Compound; Theory; Remark; ΔE_rxn (species adsorbed separately) [eV]
the reaction Mo(CH2CHCH2)* → Mo(CH2CCH2)* + H* on Mo(111); RPBE//rev-vdW-DF2; this method puts whole depositions too far uphill; 0.15